DFT results

Calculations on the (11-20) facet of KO3Br (R3m, no. 160) (17.8 Å thick layer) with hybrid DFT (HSE06) yield a calculated bandgap energy of 5.40 eV.
With hybrid DFT (HSE06), we obtain for the (100) facet of AgYTe2 (P-42_1m, no. 113) (13.8 Å thick layer) a calculated bandgap energy of 1.51 eV.